Within r2SCAN+rVV10, the (10-10)-oriented 180° domain wall in AlN with the wurtzite structure (zigzag inversion domain boundary IDB*) (remark: not checked against measurements; small changes of the gap are unreliable) is found to have a calculated E_gap (of a single domain, on the supercell's k-mesh) of 4.9 eV, a calculated E_gap (with the walls, on the supercell's k-mesh) of 4.8 eV, a VBM shift relative to a single domain of 0.09 eV and a ΔE_CBM (vs. single domain) of -0.03 eV. tetragonal (P42/nmc) Hf0.5Zr0.5O2 with Mg on 6.25% of the cation sites and compensating vacancies on 3.12% of the O sites (clamped to the polar phase's (111) plane at +2% biaxial strain, in its own lowest orientation, one quasi-random Hf15Zr15Mg2O62 cell) was studied in HSE06 on r2SCAN+rVV10 geometries (remark: not checked against measurements; the tetragonal cell is distorted, and is tetragonal only on average), where its calculated E_gap (counting any defect levels) equals 5.6 eV. t-Hf0.5Zr0.5O2:Ba (P42/nmc) with 3.12% Ba on the cation sublattice and 1.56% charge-compensating V_O on the O sublattice (epitaxially strained to the (111) plane of the polar phase at -3% biaxial strain, in its own lowest-energy orientation, single Zr16Hf15BaO63 SQS) was studied in HSE06 on r2SCAN+rVV10 geometries (remark: not checked against measurements; the tetragonal cell is distorted, and is tetragonal only on average), where its calculated E_gap (counting any defect levels) equals 5.6 eV. non-polar orthorhombic (Pbcn) Hf0.5Zr0.5O2 with Al on 3.12% of the cation sites and Ta on 3.12% of the cation sites (stress-free, one quasi-random Hf15Zr15AlTaO64 cell) was studied in r2SCAN+rVV10 (remark: not checked against measurements), where its calculated E_gap (counting any defect levels) equals 4.6 eV. Sc-doped wurtzite AlN with Sc on 33.3% of cation sites ((0001) layer, 0% biaxial strain, one quasi-random Al32Sc16N48 structure, lowest polarization-inversion path found with no constraint on the path, 48 formula units) was studied in HSE06 on r2SCAN+rVV10 geometries, where its calculated E_gap (at the transition state) equals 4.2 eV. Within HSE06 on r2SCAN+rVV10 geometries, polar orthorhombic ZrO2 whose cation sites are 6.25% Gd and 3.12% Ce, with 1.56% of the O sites vacant to compensate (0 GPa, Zr29Gd2CeO63 quasirandom supercell, single configuration) (remark: not checked against measurements; 4f levels left out) is found to have a calculated E_gap (counting any defect levels) of 3.6 eV. Within r2SCAN+rVV10, tetragonal (P42/nmc) HfO2 with Y on 12.5% of the cation sites and compensating vacancies on 3.12% of the O sites, with the dopants filling adjacent cation planes in turn, normal to the polar phase's a axis (Hf28Y4O62 cell at its equilibrium lattice parameters) (remark: not checked against measurements; the tetragonal cell is distorted, and is tetragonal only on average) is found to have a calculated E_gap (counting any defect levels) of 4.8 eV. polar orthorhombic HfO2 whose cation sites are 6.25% Al and 6.25% Y, with 3.12% of the O sites vacant to compensate (0 GPa, Hf28Al2Y2O62 quasirandom supercell, single configuration) was studied in GGA-PBEsol (remark: not checked against measurements; the polar phase is strongly distorted), where its calculated E_gap (counting any defect levels) equals 4.1 eV. (La, Sc)-codoped Hf0.5Zr0.5O2 in the antipolar Pbca structure (3.12% and 3.12% cation substitution, respectively, with compensating vacancies at 1.56% of O sites) (0 GPa, Hf15Zr15LaScO63 quasirandom supercell, single configuration) was studied in GGA-PBEsol (remark: not checked against measurements), where its calculated E_gap (counting any defect levels) equals 3.7 eV. Cr-doped wurtzite AlN with Cr on 25% of cation sites (σ = 0, Al36Cr12N48 SQS (one configuration), homogeneous P reversal, wurtzite → h-BN-like → inverted wurtzite) was studied in r2SCAN+rVV10 (remark: a structure has almost no gap, so the k-mesh may be too coarse; an electronic state is unsure), where its calculated E_gap (at the transition state) equals 0.3 eV. Within GGA-PBEsol, O-deficient, Lu-doped monoclinic ZrO2 (P21/c), 6.25% of cation sites holding Lu and 1.56% of O sites empty for charge neutrality (0 GPa, Zr30Lu2O63 quasirandom supercell, single configuration) (remark: not checked against measurements) is found to have a calculated E_gap (counting any defect levels) of 3.5 eV. polar orthorhombic (Pca21) Hf0.5Zr0.5O2 with Ca on 3.12% of the cation sites and compensating vacancies on 1.56% of the O sites (epitaxially strained to the (001) plane of the polar phase at -3% biaxial strain, in its own lowest-energy orientation, single Zr16Hf15CaO63 SQS) was studied in LDA (remark: not checked against measurements), where its calculated E_gap (counting any defect levels) equals 3.6 eV.